First-principles data

compound; space group; theory; energy of mixing ΔE_mix (reference states: KHCl2 and NaHCl2, both in space group R-3m) [meV atom⁻¹]
KNa2H3Cl6; C2/m, No. 12; DFT (PBEsol); 3.112